DFT results

| formula | functional | Ti-H distance (new bond in the first product) [Å] | Ti-H Mayer bond order (new bond in the first product) | Hirshfeld charge on the Ti in the first product [e] | H-I distance (new bond in the second product) [Å] | H-I Mayer bond order (new bond in the second product) |
|---|---|---|---|---|---|---|
| gas-phase formation of TiH3I and HI from TiH2I2 and H2 by protonolysis | ωB97X-D3(BJ) | 1.68 | 0.97 | 0.46 | 1.61 | 0.99 |